## GeSi5 in I-4m2, -3% uniaxial strain along [110]
TASK results
computed minimum vertical band gap: 0.924 eV